First-principles data

At the HSE06+D3(BJ) level, Bi2 S2 Se1 (No. 166) (uniaxial [1-100] strain of +1.6%) shows a cell volume per atom of 25.8 Å³ per atom. According to r²SCAN, Al1 Ga3 P2 Sb2 (No. 156) (remark: without LO-TO splitting) has a highest-frequency Γ mode without LO–TO splitting of 428 cm^-1. According to r²SCAN, PbLaAuSeTe2 (Cmcm) (on the lattice of PbLaAgSeTe2) (remark: without LO-TO splitting) has a highest-frequency Γ mode without LO–TO splitting of 147 cm^-1. According to LDA, Ni1 O6 Sr1 Te1 (No. 149) (remark: without LO-TO splitting) has a highest-frequency Γ mode without LO–TO splitting of 694 cm^-1. At the HSE06+BSE level, H6 Ir1 Na1 Pb1 (No. 156) shows an E_b^exc of the direct-exciton ground state of 0.411 eV, a photon energy of the first optically allowed exciton resonance of 2.856 eV and a refractive index at λ = 589 nm from the Bethe–Salpeter equation of 2.737. According to optB88-vdW, Cu1 Ga1 Ni1 Ru1 (No. 216) has a formation enthalpy of -0.04 eV per atom. According to PET-MAD-S 1.6 (machine-learned potential), Al3 Bi2 Ga3 P4 (No. 25) has a bulk modulus of 65 GPa. At the PET-OMat-S (machine-learned potential) level, Ba4 Ge1 O8 Si1 (No. 31) (under an applied pressure of 8 GPa) (remark: without LO-TO splitting) shows a highest-frequency Γ mode without LO–TO splitting of 912 cm^-1.